Relaxed structures from a DFT study of these cases:
- perovskite BaTiO3 with 2 La for Ba and 2 Ga for Ti in 8 formula units; one quasi-random cell, stress-free
- perovskite LaGaO3; stress-free

They can include metastable forms, forms that only their symmetry keeps from distorting, and reference structures, such as a clean host or a free molecule. Many lattices were held, and may come from another functional. Learned potentials proposed many of the starting structures, and made any amorphous part.

A crystal, started in the perovskite structure (Ba3GaLaTi3O12), relaxed in PBEsol with the lattice free:
{"group": "Cm", "cell": {"a": 11.219, "b": 11.19, "c": 3.942, "beta": 90.04}, "sites": [["Ba", "2a", 0.0027, 0.5, 0.9955], ["Ba", "4b", 0.2494, 0.2528, 0.9954], ["Ga", "2a", 0.2497, 0.5, 0.4944], ["La", "2a", 0.4875, 0.5, 0.9997], ["O", "2a", 0.2496, 0, 0.9877], ["O", "2a", 0.2637, 0.5, 0.9937], ["O", "4b", 0.002, 0.2385, 0.9913], ["O", "4b", 0.1242, 0.3707, 0.4935], ["O", "4b", 0.1247, 0.119, 0.4885], ["O", "4b", 0.3772, 0.1287, 0.4914], ["O", "4b", 0.3869, 0.3814, 0.4925], ["Ti", "2a", 0.2421, 0, 0.5036], ["Ti", "4b", 0.4979, 0.2473, 0.4977]]}

A crystal, started in the perovskite structure (Ba3GaLaTi3O12), relaxed in r2SCAN+rVV10 with the lattice free:
{"group": "Cm", "cell": {"a": 11.242, "b": 11.222, "c": 3.954, "beta": 90.04}, "sites": [["Ba", "2a", 0.0033, 0.5, 0.9954], ["Ba", "4b", 0.2497, 0.2531, 0.9953], ["Ga", "2a", 0.2501, 0.5, 0.4942], ["La", "2a", 0.4883, 0.5, 0.9988], ["O", "2a", 0.2486, 0, 0.987], ["O", "2a", 0.2628, 0.5, 0.9936], ["O", "4b", 0.0019, 0.2391, 0.9911], ["O", "4b", 0.1244, 0.3708, 0.4935], ["O", "4b", 0.1246, 0.1187, 0.489], ["O", "4b", 0.3773, 0.1287, 0.4917], ["O", "4b", 0.3865, 0.3811, 0.4925], ["Ti", "2a", 0.2422, 0, 0.5044], ["Ti", "4b", 0.498, 0.247, 0.4978]]}

A crystal, started in the perovskite structure (Ba3GaLaTi3O12), relaxed in LDA with the lattice free:
{"group": "Cm", "cell": {"a": 11.102, "b": 11.079, "c": 3.911, "beta": 90.0}, "sites": [["Ba", "2a", 0.4966, 0, 0.9929], ["Ba", "4b", 0.25, 0.2469, 0.993], ["Ga", "2a", 0.2499, 0, 0.4934], ["La", "2a", 0.0099, 0, 0.9911], ["O", "2a", 0.2366, 0, 0.9937], ["O", "2a", 0.2525, 0.5, 0.9967], ["O", "4b", 0.114, 0.119, 0.4942], ["O", "4b", 0.1242, 0.3724, 0.4951], ["O", "4b", 0.3759, 0.129, 0.4938], ["O", "4b", 0.3767, 0.3809, 0.4964], ["O", "4b", 0.4982, 0.2607, 0.9948], ["Ti", "2a", 0.2549, 0.5, 0.4883], ["Ti", "4b", 0.0009, 0.2516, 0.4922]]}
